Calculated properties

Formula	Symmetry	System	Theory	Surface formation energy [J/m^2]
P₂Pd₇Sn	No. 69	(110) face, 4.0 Å thick layer	DFT (r2SCAN)	1.20
O₄RbRe	No. 88	(001) face, 16.2 Å thick layer	DFT (r2SCAN)	0.18